Fe₃Rh in Immm; r²SCAN; electrons per atom (filled shells, Fe 3d): 6.7; band centre from the Fermi level (filled shells, Fe 3d): -2.81 eV; electrons per atom (filled shells, Rh 4d): 8.4; band centre from the Fermi level (filled shells, Rh 4d): -3.18 eV
Al2Te4O11 in P21/c; r²SCAN; bulk over shear modulus: 1.53; longitudinal sound speed: 4.87 km/s; transverse sound speed: 2.88 km/s; mean sound speed: 3.19 km/s; Debye temperature: 391 K; minimum lattice thermal conductivity: 1.0 W/(m K)
CuAgIn in Pnma; r²SCAN; states at the Fermi level: 0.22 per eV per atom
SrRhZn₁₁ in C2/m; r²SCAN; elastic constant (C46): 0.8 GPa